Q: What does DFT (LDA) give for the (100) surface plane of CdAs2 (cadmium diarsenide) (P41212, tetragonal) (thickness t = 8.4 Å)?
A: The ionization energy is 4.64 eV.

Q: What does HISS give for a (010)-oriented calcium carbonate-IIIb surface (thickness t = 12.1 Å)?
A: The ionization energy is 8.31 eV.

Q: What does rVV10 give for a two-dimensional crystal of AlSiTe (R-3m, rhombohedral) (2 layers thick)?
A: The ionization energy is 4.86 eV.

Q: What does rVV10 give for a two-dimensional crystal of Sn2ZrSSe5 (Cm, monoclinic) (2 layers thick) (remark: doubtful)?
A: The ionization energy is 6.06 eV.

Q: What does DFT-PBEsol give for a (100)-oriented HgMgTe2 surface (Pmn21, orthorhombic) (thickness t = 4.6 Å)?
A: The ionization energy is 5.44 eV.

Q: What does HISS give for a (010)-oriented Al3InAs3Sb surface (Cm, monoclinic) (thickness t = 10.4 Å)?
A: The ionization energy is 5.82 eV.

Q: What does DFT-PBEsol give for a (100)-oriented Ga2InAs3 surface (C2, monoclinic) (thickness t = 18.4 Å)?
A: The ionization energy is 4.84 eV.

Task: estimate the r2SCAN+D3(BJ) result for the (001) surface plane of BaSO4 (barium sulphate) (Pnma, orthorhombic) (thickness t = 7.1 Å).
Answer: ionization energy 7.02 eV

Q: What does r2SCAN+SOC give for a (100)-oriented GeSiC2 surface (Ama2, orthorhombic) (thickness t = 7.9 Å)?
A: The ionization energy is 4.89 eV.

Task: estimate the DFT (LDA) result for the (010) surface of CdZnO2 (Pna21) (3.4 Å film).
Answer: ionization energy 6.54 eV

Q: What does r2SCAN+rVV10 give for the (010) surface of SnGe4Te5 (Cm) (4.2 Å film)?
A: The ionization energy is 4.45 eV.

Q: What does hybrid DFT (HSE06) give for the (010) surface plane of LiAlSe2 (lithium aluminum diselenide) (Pna21, orthorhombic) (thickness t = 4.1 Å)?
A: The ionization energy is 6.66 eV.